First-principles data

r2SCAN predicts that MnSb2Ti5 (I4/mcm) has a density of 6.31 g/cm³, an energy above competing phases of 4 meV/atom, a cohesive energy of 4.41 eV/atom and a states at Fermi level of 0.93 per eV per atom.